Crystal & Space group & Case & Functional & Remark & Result & expt. \\
\hline
8H-SiC & P63mc & -1.5% uniaxial strain along [0001] & vdW-DF-cx & - & theoretical E$_g$^dir 2.824 eV & unstrained SiC (3C, F-43m): smallest direct gap 6.0 eV (298 K) \\
CdSe & R3m & - & GW (G0W0 from r²SCAN) & - & theoretical E$_g$^dir 1.414 eV & CdSe (wurtzite, P63mc): band gap 1.75 eV (298 K) \\
tetragonal magnesium zinc oxide (Mg$_2$ZnO$_3$) & I4/mmm & pressurized to 16 GPa & r2SCAN meta-GGA & - & theoretical E$_g$^dir 4.915 eV & - \\
B8 barium monoxide & - & biaxially strained by -2% in the (11-20) plane & r2SCAN meta-GGA & - & theoretical E$_g$^dir 2.878 eV & unstrained BaO (NaCl type, Fm-3m): smallest direct gap 3.98 eV (single crystal, 2 K, direct gap at X point) \\
monoclinic indium selenoiodide & C2/m & - & DFT-LDA & - & theoretical E$_g$^dir 1.031 eV & - \\
Cs2K2Mg4SbAs3 & I4mm & - & WC & - & theoretical E$_g$^dir 0.984 eV & - \\
trigonal indium sulfide bromide & P3m1 & - & rev-vdW-DF2 & - & theoretical E$_g$^dir 1.960 eV & - \\
rhombohedral cesium gold phosphide (Cs$_3$Au$_3$P$_2$) & R-3m & +0.75% uniaxial strain parallel to [11-20] & HSE06 hybrid DFT & - & theoretical E$_g$^dir 1.816 eV; ΔE vs. the undeformed cell 0.069 meV atom⁻¹; σ (uniaxial, tension positive) 0.089 GPa & - \\
rhombohedral ordered In$_{0.2}$Ga$_{0.8}$P & R3m & - & vdW-DF3-opt2 & - & theoretical E$_g$^dir 0.929 eV & - \\
monoclinic Ga$_3$In$_3$SSe$_5$ & Cm & +1.5% biaxial strain parallel to (001), zero out-of-plane strain & r2SCAN meta-GGA & - & theoretical E$_g$^dir 1.096 eV & - \\
monoclinic magnesium silver indium sulfide (Mg$_2$AgInS$_4$) & Cm & - & r2SCAN meta-GGA & - & theoretical E$_g$^dir 1.074 eV & - \\
Ca4GeSe5 & I4 & - & vdW-DF2 & - & theoretical E$_g$^dir 2.398 eV & - \\
trigonal ordered GaTe$_{0.25}$S$_{0.75}$ & P3m1 & biaxially strained by -2.25% in the (0001) plane & HSE06+D3(BJ) & - & theoretical E$_g$^dir 1.026 eV; half-trace of the in-plane stress tensor (compression negative) -3.752 GPa; ΔE vs. the undeformed cell 10.21 meV atom⁻¹ & - \\
K2Na2OSe & P4mm & -1.6% biaxial strain in the (100) plane & vdW-DF-cx & - & theoretical E$_g$^dir 1.961 eV & - \\
orthorhombic TlPS$_3$ & Immm & - & HSE06 hybrid DFT & - & theoretical E$_g$^dir 2.892 eV & - \\
Cs2LiBiBr6 & Fm-3m & - & SCAN & - & theoretical E$_g$^dir 3.569 eV & - \\
CsLiOsO4 & I-4 & - & DD-RSH-CAM & - & theoretical E$_g$^dir 4.864 eV & - \\
monoclinic PtSiS$_3$ & C2/m & - & HSE06 hybrid DFT & - & theoretical E$_g$^dir 2.838 eV; harmonic mean of the directional hole effective masses 0.949 m_e & - \\
Na2CdZn3AlGaSe8 & P1 & on the lattice of Na2CdZn3AlGaS8 & HSE06 hybrid DFT & doubtful: this method may have relaxed the cell to another structure than the given one & theoretical E$_g$^dir 2.987 eV & - \\
tetragonal Ga$_2$MgSiN$_4$ & I-42m & - & DFT (PBEsol) & - & theoretical E$_g$^dir 2.972 eV & - \\
monoclinic Cs$_2$HSeI & P2$_1$/m & - & HSE06 hybrid DFT & - & theoretical E$_g$^dir 4.062 eV & - \\
monoclinic TaAg$_3$S$_2$Te$_2$ & C2 & with the lattice vectors of Ag$_3$BiS$_2$Te$_2$ & DFT (PBEsol) & - & theoretical E$_g$^dir 0.722 eV & - \\
trigonal thallium magnesium gallium chloride (TlMgGaCl$_6$) & P312 & with the lattice vectors of TlMgInCl$_6$ & HSE06 hybrid DFT & - & theoretical E$_g$^dir 4.636 eV & - \\
rhombohedral strontium lead tin oxide (SrPbSn$_2$O$_6$) & R3 & -0.8% uniaxial strain parallel to [0001] & HSE06 hybrid DFT & - & theoretical E$_g$^dir 3.861 eV & - \\
tetragonal TiSi$_4$C$_5$ & I-4 & - & DFT (PBEsol) & - & theoretical E$_g$^dir 1.865 eV & - \\
monoclinic CdSbO$_2$F & P2$_1$/m & biaxially strained by +1% in the (100) plane & HSE06+D3(BJ) & - & theoretical E$_g$^dir 3.224 eV; ΔE vs. the undeformed cell 1.342 meV atom⁻¹; half-trace of the in-plane stress tensor (compression negative) 1.420 GPa & - \\
monoclinic sodium telluride (Na$_2$Te$_5$) & C2/m & - & MS2 & - & theoretical E$_g$^dir 0.334 eV & - \\
orthorhombic Ba$_2$Sb$_2$O$_7$ & Imma & - & evGW0@r²SCAN & - & theoretical E$_g$^dir 3.776 eV & - \\
trigonal cesium strontium gallium chloride (CsSrGaCl$_6$) & P312 & - & HSE06 hybrid DFT & - & theoretical E$_g$^dir 5.207 eV & - \\
CsK2InCl4 & P2/m & on the lattice of RbK2InCl4 & DD-RSH-CAM & - & theoretical E$_g$^dir 5.916 eV & - \\
SiN2 & Pa-3 & +2.4% biaxial strain in the (001) plane & DFT (PBEsol) & - & theoretical E$_g$^dir 5.389 eV & - \\
monoclinic ZrSe$_2$Br$_2$ & C2/m & -3.6% biaxial strain parallel to (001), zero out-of-plane strain & r²SCAN+D3(BJ) & - & theoretical E$_g$^dir 1.395 eV & - \\